Formula	Case	Method	Remark	net charge on S from ground-state IAO population analysis [e]
SiO2/4H-SiC structure with polar interfaces	added S atom (bonded to 1 H at 1.34 Å and 2 Si at 2.27 to 2.42 Å; 1.3 Å into the amorphous SiO2 from the interface at the Si face (0001) of 4H-SiC) at a Si dangling bond (backed by three C) with added SH (charge 0; 0.8 Å into the amorphous SiO2 from the interface at the Si face (0001) of 4H-SiC) in a stack	hybrid DFT (HSE06)	one small model of the interface	-0.13